Q: What does r2SCAN give for ZnCu₈Mg₃ (R3m)?
A: The mean Bader charge (Mg) is 1.57 e, the mean Bader charge (Cu) is -0.59 e and the mean Bader charge (Zn) is 0.03 e.

Task: estimate the r2SCAN+rVV10 result for β-platinum(II) iodide (P2₁/c).
Answer: hole density of states mass 4.6 m_e, effective density of valence states at 300 K 2.4e+20 per cm³ and distance to the next valence band 0.00 eV